[PBEsol] orthorhombic Mo3 Nb2 Ti1(1 0 0) [No. 35], 9.5 Å film: DOS within ~0.2 eV of EF = 1.081 states/eV per atom
[HSE12] orthorhombic Ga6 Mn5(0 0 1) [No. 71], 5.9 Å film: magnetic moment = 1.83 Bohr magnetons per atom
[PET-MAD-S 1.6 (machine-learned potential)] cubic Ag7 Al1 [No. 225], gallium substituting for aluminum (Ga_Al), 1 in 4: substitutional energy = 0.09 eV
[r2SCAN] trigonal Al3 Ga2 Ni1 Sc3 [No. 157], mercury substituting for gallium (Hg_Ga), 1 in 6: unit-cell edge length a = 6.661 Å, c lattice constant = 4.037 Å, mean dopant–neighbour distance over the 9 closest atoms = 2.810 Å, relative change in mean atomic volume = 1.397 %
[r2SCAN] TiTaMo4 [Cmmm], neutral Ta-on-Ti antisite, 36-atom cell, from the pure elements: energy of formation = -0.04 eV
[PET-MAD-S 1.6 (machine-learned potential)] Ru5Ir4 [I4/mmm]: single-crystal elastic constant C44 = 210.8 GPa, Poisson's ratio (Hill) = 0.238, longitudinal sound speed in the polycrystalline material = 5.377 km s⁻¹, polycrystalline shear wave velocity = 3.154 km s⁻¹, Debye temperature from elastic wave velocities = 433.0 K
[HSE06] tetragonal In1 Mg1 Pt1(1 0 0) [No. 107], 15.6 Å film (remark: doubtful: it includes the strain energy of another functional's geometry): γ_surf = 1.20 J/m²
[HSE06] rhombohedral Bi1 Mg1 O3 [No. 146], lithium substituting for magnesium (Li_Mg) (site 1 of 2), 1 in 8: theoretical maximum bandgap in the neighbourhood of the Fermi energy = 1.495 eV, theoretical highest occupied to lowest unoccupied eigenvalue gap = 0.000 eV, total spin magnetic moment of the cell = 1 μ_B, highest spin magnetic moment among all atomic sites = 0.079 μ_B
[r2SCAN+D3(BJ)+SOC] monoclinic Au1 Cs1 S1 Se2(0 0 1) [No. 15], 14.1 Å film: electron affinity = 3.17 eV
[HISS+SOC] trigonal La2 O6 U1(11-20) [No. 164], 3.9 Å film: theoretical minimum vertical band gap = 4.301 eV
[r2SCAN] orthorhombic Ni1 O4 U1 [No. 74], neutral vacant oxygen site (Va_O) (next to 2 Ni and 1 U), 24-atom cell, from the pure elements (remark: doubtful): energy of formation = 3.17 eV
[HISS] monoclinic Mg5 Pt2(0 0 1) [No. 15], 7.5 Å film (remark: doubtful: it includes the strain energy of another functional's geometry): γ_surf = 1.28 J/m²
[r2SCAN+D3(BJ)] Ca2CdI6 [P-31m], sheet, 2 layers: cleavage energy Ecl = 0.18 J/m²
[HSE06] Pt5Cu4 [I4/mmm]: theoretical VBM–CBM gap = 0.00 eV
[rev-vdW-DF2] trigonal Au1 Ni1 Pt1 Zn3 Zr3 [No. 143], hafnium substituting for zirconium (Hf_Zr), 1 in 9: DOS within ~0.4 eV of EF = 0.621 states/eV per atom
[r2SCAN+rVV10] rhombohedral Ge1 Mn2 Ni3 [No. 166], neutral oxygen interstitial (O_i), 24-atom cell: DOS within ~0.4 eV of EF = 0.491 states/eV per atom, spin polarization near EF = -10.66 %, total spin magnetic moment of the cell = 35.44 μ_B, highest spin magnetic moment among all atomic sites = 3.999 μ_B